DFT results

## amorphous InGaZnO4 of low density (4.75 g/cm³), metal atom (of those within 4 Å) whose 1s level changes most at an O vacancy (charge +2)
HSE06 ΔSCF on r2SCAN geometries results
remark: not checked against measurements; a learned potential made the glass; without the cell's charged background, about 0.2 eV higher per unit of positive charge; some sites aren't minima in HSE06; some sites include a lasting rearrangement of the glass
core-level In 3d binding-energy shift (relative to its element's mean in the defect-free film, mean over 12 sites where that is In): 0.74 eV
core-level In 3d binding-energy shift (relative to its element's mean in the defect-free film, lowest of 12 sites where that is In): 0.09 eV
core-level In 3d binding-energy shift (relative to its element's mean in the defect-free film, highest of 12 sites where that is In): 1.17 eV
core-level In 3d binding-energy shift (relative to its element's mean in the defect-free film, mean over the 9 sites where it's bonded to 4 O): 0.74 eV
core-level In 3d binding-energy shift (relative to its element's mean in the defect-free film, mean over the 3 sites where it's bonded to 5 O): 0.76 eV